PBE0-D3(BJ)//ωB97X-D3(BJ) gives the gas-phase dissociative electron attachment e⁻ + GaMe(OiPr) → Ga(OiPr) + CH3⁻ (remark: not checked against measurements) a thermochemical threshold energy at 0 K of 1.01 eV.
transition-state theory on ωB97M-V//r2SCAN+rVV10 predicts that the etch step (*O)2Si(OH)2 + HF(g) → (*O)2SiF(OH) + H2O(g) (HF replacing OH, with a neighbouring group of the surface as the proton's relay) on amorphous SiO2 surface with an OH density of 4.1 nm⁻² (initial first coordination shell of one Si: four O neighbors at 1.60, 1.63, 1.64, 1.64 Å, in-plane cell area 1.45 nm²) (remark: r2SCAN+rVV10 missed its lab check on barriers; one patch of a glass that a learned potential made; one site of one small amorphous model; the surface is metastable, as it has a lower form) has a log10 of the rate of crossing the barrier in s⁻¹ (from the gas at 1 Torr, per free site, 250 °C) of -0.7, a log10 of the rate of crossing the barrier in s⁻¹ (from the gas at 1 Torr, per free site, 600 °C) of 0.2, a log10 of the rate constant of crossing the barrier in s⁻¹ (from the adsorbed state, 25 °C) of -3.8, a log10 of the rate constant of crossing the barrier in s⁻¹ (from the adsorbed state, 250 °C) of 2.6 and a log10 of the rate constant of crossing the barrier in s⁻¹ (from the adsorbed state, 600 °C) of 6.0.
B2GP-PLYP-D3(BJ)//ωB97X-D3(BJ) predicts that the gas-phase dissociative electron attachment e⁻ + BCl3(NHMe2) → BCl2(NHMe2)⁻ (as loosely held pieces) + Cl (remark: not checked against measurements) has a thermochemical threshold energy at 0 K of 4.74 eV.
HSE06 ΔSCF on r2SCAN geometries predicts that an O atom (neighbours Ga at 2.03 Å (which has 5 O), In at 2.03 Å (4 O), In at 2.14 Å (5 O), In at 2.39 Å (7 O); 2.75 Å from the defect) at an O vacancy (charge +2; the missing O was bonded to 3 In and 1 Zn; nearest metals In at 2.4 Å, Zn at 2.5 Å, In at 2.6 Å, In at 2.6 Å and In at 3.4 Å) in amorphous In-Ga-Zn oxide (In:Ga:Zn = 2:1:1) (remark: not checked against measurements; a learned potential made the glass; without the cell's charged background, about 0.2 eV higher per unit of positive charge) has a core-level O 1s binding-energy shift (relative to its element's mean in the defect-free film) of 0.43 eV.
ωB97M-V//ωB97X-D3(BJ) predicts that the gas-phase ion-pair formation e⁻ + Se(SiH3) → Se⁻ + SiH3⁺ + e⁻ (remark: not checked against measurements) has a thermochemical threshold energy at 0 K of 9.18 eV.
HSE06 on r2SCAN geometries gives an O vacancy holding one H (charge 0; as H on metal; the missing O was bonded to 3 In and 1 Ga; nearest metals Ga at 1.7 Å, In at 2.0 Å, In at 2.3 Å, In at 2.5 Å and Ga at 3.4 Å) in glassy InGaZnO4 (remark: not checked against measurements; a learned potential made the glass; this form is never the stable one in HSE06) a standard deviation of the whole ESR pattern from In, Ga and H hyperfine splittings of 44.1 mT, a standard deviation of the whole ESR pattern from In, Ga and H hyperfine splittings (without the nucleus that adds most) of 34.5 mT and a participation ratio of the spin (as a share of a cell of about 170 atoms) of 0.045.
DFT-PBEsol gives monoclinic (P21/c) ZrO2 with Gd on 12.5% of the cation sites and Ta on 12.5% of the cation sites (stress-free, one quasi-random Zr24Gd4Ta4O64 cell) (remark: not checked against measurements) a shortest edge of the pseudocubic cell of 5.144 Å, a middle edge of the pseudocubic cell of 5.241 Å and a longest edge of the pseudocubic cell of 5.302 Å.
PBE0-D3(BJ) gives the gas-phase reaction InH2(SMe) → InH2 + SMe (remark: not checked against measurements) a bond dissociation enthalpy at 298 K of 297.5 kJ/mol and a reaction entropy at 298 K and 1 bar of 146 J/(mol K).
DFT (r2SCAN) predicts that TaNi2Te2 (space group Pnma) (r2SCAN structure, axes b < a < c) (remark: without dispersion, so weakly bound layers or chains may lie too far apart) has a ballistic conductance per area (across the (111) plane) of 0.404 ×10¹⁵ S/m².
HSE06-D3(BJ)//r2SCAN+rVV10 with a ωB97M-V cluster correction gives the reaction H* + H* → H2(g) (recombinative desorption) at neighbouring atoms of two dimers in one row (Ge-H and Ge-H) on H-covered Si(001)-2×1, with its top two layers of Ge (2.36 nm² simulation cell) (remark: not checked against measurements) a reaction energy (to the separated products) of 1.86 eV.
ωB97M-V//r2SCAN+rVV10 gives the reaction In(CH3)3(g) + H* → In(CH3)2* + CH4(g) (exchange with a surface group; the molecule's C atom bonds to the surface group's H atom, and the rest of the molecule stays on the surface) at a surface P atom on H-covered GaP(001)-2×2 (each dimer carrying one hydrogen atom, supercell area 1.18 nm²) (remark: not checked against measurements) an activation barrier (from the adsorbed state) of 1.13 eV, a transition-state energy (relative to the separated reactants) of 0.14 eV, a reverse barrier (from the adsorbed products) of 1.91 eV and an overall barrier (largest rise from any state to a later one, desorption included) of 1.13 eV.
DFT (r2SCAN) predicts that an O atom (bonded to 4 In; 2.78 Å from the defect) at an O vacancy (charge +2; the missing O was bonded to 4 In; nearest metals In at 2.2 Å, In at 2.5 Å, In at 2.9 Å, In at 3.0 Å and In at 3.6 Å) in glassy In2O3 (remark: not checked against measurements; a learned potential made the glass; without the cell's charged background, about 0.2 eV higher per unit of positive charge; with the core hole its sign may differ) has an initial-state O 1s binding-energy shift (relative to its element's mean in the defect-free film) of 0.79 eV and an initial-state O 1s binding-energy shift (relative to the same atom without the defect) of 0.28 eV.
r2SCAN+rVV10 gives a ferroelectric Pca2_1 ZrO2(001) film sandwiched between Ta(110) electrodes under short-circuit conditions (8 cation planes thick, bcc Ta strained to fit the film, abrupt single-domain model, polarization counted from cubic fluorite, planes counted from the interface that the polarization points away from) (remark: not checked against measurements) a density of states at the Fermi level in cation plane 7 of 0.011 per eV per cation and a density of states at the Fermi level in cation plane 8 of 0.20 per eV per cation.
DFT-PBEsol predicts that wurtzite-type Al0.67Sc0.33N with lutetium substituted on 12.5% of the cation sites (stress-free, Al26Sc16Lu6N48 SQS supercell, one configuration) (remark: the same calculation in r2SCAN+rVV10 missed its lab check) has an electromechanical coupling kt² of 32.6 %.
scalar-relativistic r2SCAN gives the I + Ir system (two neutral atoms in free space) (spin treatment: unrestricted, state: lowest found) an expectation value of S² (0.9 Å apart) of 0.00, an expectation value of S² (1 Å apart) of 0.00, an expectation value of S² (1.1 Å apart) of 0.00, an expectation value of S² (1.2 Å apart) of 2.01, an expectation value of S² (1.3 Å apart) of 2.01 and an expectation value of S² (1.4 Å apart) of 2.01.
r2SCAN with semicore states predicts that an O atom (bonded to 1 In, 2 Ga and 1 Zn at 1.85 to 2.43 Å) in amorphous In-Ga-Zn oxide (In:Ga:Zn = 1:3:2) (defect-free, quenched sample 2) (remark: such values missed their lab check; a learned potential made the glass) has a quadrupole coupling C_Q of ¹⁷O of 3.11 MHz.